Calculated properties

| Compound | Space group | Functional | Energy of formation [eV per atom] |
|---|---|---|---|
| (S4)(BBr4)2 | No. 2 | r²SCAN+D4 | -0.30 |